Calculated properties

HSE06 on r²SCAN geometries gives an O atom (bonded to 1 Ga and 3 Zn; 2.67 Å from the defect) at an O vacancy holding two H (charge +2; as one H on metal and a hydroxyl; the missing O was bonded to 3 In and 1 Zn; nearest metals In at 1.8 Å, Zn at 2.0 Å, In at 2.4 Å, In at 2.6 Å and Ga at 3.5 Å) in am-InGaZnO4 (remark: such values missed their lab check; a learned potential made the glass; includes a lasting rearrangement of the glass) a nuclear quadrupole coupling constant C_Q of ¹⁷O of -3.86 MHz.

HSE06 on r²SCAN geometries predicts that an O atom (bonded to 4 In; 2.95 Å from the defect) (the lower in coupling of 2 such) at interstitial H (charge -1; as H on metal; nearest metals In at 1.8 Å, In at 1.9 Å, In at 2.8 Å, In at 2.9 Å and In at 3.5 Å) in am-In2O3 (remark: such values missed their lab check; a learned potential made the glass; usually not the lowest form at this charge) has a nuclear quadrupole coupling constant C_Q of ¹⁷O of -2.08 MHz.